Simulation summary

Crystal	Symmetry	Functional	Magnetic moment [μ_B/atom]
alpha-Ga2O3	R-3c	DFT (r2SCAN)	0.0